DFT results

AlSi5B23 in P1; HSE06; calculated VBM–CBM gap: 1.8 eV
SrI2 in Pbca; the relaxation of a second structure type (r2SCAN); DFT energy gap shift ΔE_g on conversion to the rutile-type polymorph: -0.26 eV; relative change in volume on going to the rutile phase: 15.3 %
ScGa2CrSe6 in Cm; r2SCAN+rVV10; largest site-resolved magnetic moment: 2.93 Bohr magnetons; J_s: 0.00 T; energy advantage of parallel spin alignment over the best alternative arrangement: -9 meV per magnetic atom
V2PdAu2 in Immm; r²SCAN; B_0: 145 GPa